DFT results

PBEsol predicts that boron antimonide (P42/mnm, no. 136) has a theoretical electronic band gap of 0.6 eV. MS-B86bl gives intermetallic Sc2MnRh3 (Cmmm, no. 65) a theoretical electronic band gap of 0.0 eV. PBEsol gives CuZnGa2 (Cmcm) (-3% biaxial strain in the (010) plane) a density of states within about 0.2 eV of the Fermi energy of 0.270 states/eV per atom, a ΔE vs. the undeformed cell of 12.02 meV/atom and a mean in-plane stress σ∥ (positive = tensile) of -3.905 GPa. AM05 predicts that intermetallic V4Mo3Ru2 (P-3m1, no. 164) (pressure: 8 GPa) has a theoretical electronic band gap of 0.0 eV. N12 predicts that intermetallic Ca4CdPb2 (R-3m, no. 166) has a formation energy from the elements of -0.3 eV per atom. PBEsol gives intermetallic Sc2MnNi3 (Cmmm, no. 65) (uniaxial strain ε = -0.8% along [001]) a mean atomic volume of 14 A^3/atom. LDA gives NO2 (P-1) (at 1.5 GPa) (remark: doubtful) a hole effective mass (harmonic mean over directions) of 1.143 m_0. r²SCAN+rVV10 gives Mg2Ge5ZnO8 (P4mm, no. 99) (pressure: 1 GPa) a unit-cell parameter a of 3.721 Å, a cell length c of 15.33 Å, a calculated density of 4.736 g/cc, an average nearest-neighbour interatomic distance of 2.019 Å, a minimum distance from O to its nearest neighbors of 1.897 Å and a distance from oxygen to the furthest atom in its first coordination sphere of 2.119 Å. PBEsol gives intermetallic PdPtNiGa (P4/nmm, no. 129) a calculated density of 13.34 g/cc, an average nearest-neighbour interatomic distance of 2.610 Å, a unit-cell parameter a of 3.939 Å, a cell length c of 6.902 Å and a mean distance between the palladium site and the 12 closest atoms of 2.668 Å. PBEsol gives Ir5Co2SiGe3 (P3m1) a formation energy from the elements of -0.1 eV per atom. HSE06+D3 gives C7H7BrN2S (P-1, no. 2) (pressure: 2 GPa) a conduction-band effective mass of 2.24 m_0. LDA gives lead cadmium telluride (Pb4CdTe5) (C2/m, no. 12) (remark: doubtful: it includes the strain energy of another functional's geometry) a formation energy from the elements of -0.3 eV per atom.